Simulation summary

Q: What does PBE+D3 give for a two-dimensional structure of BiSbTe3 (P2/m, #10) (2L) (remark: doubtful: it includes the strain energy of another functional's geometry)?
A: The energy of cleavage is 0.34 J/m^2.

Q: What does DFT (LDA) give for a two-dimensional structure of rucklidgeite (Bi2PbTe4) (R-3m, #166) (1L)?
A: The energy of cleavage is 0.28 J/m^2.

Q: What does PBE+D3(BJ) give for a two-dimensional structure of InTe (R3m, #160) (1L)?
A: The energy of cleavage is 0.31 J/m^2.

Q: What does rVV10 give for a two-dimensional structure of CdI2-type I2Mg (P-3m1, #164) (2L)?
A: The energy of cleavage is 0.26 J/m^2.